Computed values

Compound, Space group, Case, Functional, Remark, Result
Föppl-structure LiO, -, "Ge(O), substituted fraction x = 1/16", LDA, doubtful: it includes the strain energy of another functional's geometry, substitution energy -1.10 eV
HfAg(001) slab, P4/nmm, 13.1-Å-thick slab, HSE06, -, work function 4.34 eV
AgBS2, R3c, "K(Ag), substituted fraction x = 1/6", PET-OMat-S (machine-learned potential), -, substitution energy -2.32 eV
InGaSe3, P2_1/m, -, LDA, -, hole mass (harmonic mean over directions) 0.573 m_e
HfNi4Si2, P42/mnm, "Sn substituting for Si, 1 in 8", r2SCAN, -, substitution energy 2.09 eV
MnCoNi2, P4/mmm, "substitutional vanadium impurity at the manganese site, substituted fraction x = 1/8", r2SCAN, doubtful, lattice constant a 3.577 Å; lattice constant c 3.531 Å; mean distance from the doped site to its 12 nearest neighbours 2.506 Å; change in volume per atom -1.029 %
GaAlB2P4, Cm, "(010) surface, 3.5 Å film", PBEsol, -, ionization energy 5.72 eV
WRuGe2(110) slab, Fm-3m, 4.3-Å-thick slab, r2SCAN, -, surface energy 0.92 J/m²
Mn4Cr3Ru, Pmmm, -, SevenNet-l3i5 (machine-learned potential), doubtful: the cell is unstable against strain in DFT, bulk modulus 167 GPa
ZrCoZn, P31m, "Mn(Co) (9-fold site), substituted fraction x = 1/9", BEEF-vdW, -, density of states within about 0.4 eV of the Fermi level 0.898 states/eV per atom
ScAgZnAl, F-43m, "(110) surface, 6.8 Å film", HSE06, -, density of states within about 0.2 eV of the Fermi level 0.498 states/eV per atom
CuSn2(111) slab, Fm-3m, 7.4-Å-thick slab, HSE06, -, calculated band gap 0.00 eV
ScNbP, Pnma, -, r2SCAN, -, formation energy -1.16 eV per atom
Mg2Rh5GaB2, P4/mbm, "Cd(Ga), substituted fraction x = 1/4", MS-PBEl, doubtful: it includes the strain energy of another functional's geometry, substitution energy 2.12 eV
GeTe, -, "Se substituting for Te in a sheet, 6.25% Se", PBEsol, -, density of states within about 0.4 eV of the Fermi level 0.002 states/eV per atom
InAlP2, Cm, "As substituting for P (site 1 of 6), 1 in 18", r2SCAN, -, substitution energy 0.13 eV